First-principles data

- ordered Au3Ga0.5Al0.5 [I4/mmm]: DFT-r2SCAN shortest Au–Au distance 2.71 Å, minimum Au–Al interatomic distance 2.74 Å, minimum Au–Ga interatomic distance 2.83 Å